## ZnNiF5 [#15]
r²SCAN+U shifted to the HSE06 gap results
optical absorption edge at 1 μm⁻¹ (direct transitions only): 3.31 eV
calculated onset energy in excess of the band gap Eg: 0.19 eV
optical absorption edge at 10 μm⁻¹ (direct transitions only): 3.52 eV
direct optical absorption coefficient α at λ = 589 nm: 0.00 per μm
theoretical maximum power conversion efficiency of a 0.5 μm thick solar cell from direct absorption: 2.1 %

## LiYCr2O8 [#119]
r²SCAN shifted to the HSE06 gap results
optical absorption edge at 1 μm⁻¹ (direct transitions only): 3.64 eV
calculated onset energy in excess of the band gap Eg: 0.18 eV
optical absorption edge at 10 μm⁻¹ (direct transitions only): 4.10 eV
direct optical absorption coefficient α at λ = 589 nm: 0.00 per μm
theoretical maximum power conversion efficiency of a 0.5 μm thick solar cell from direct absorption: 0.7 %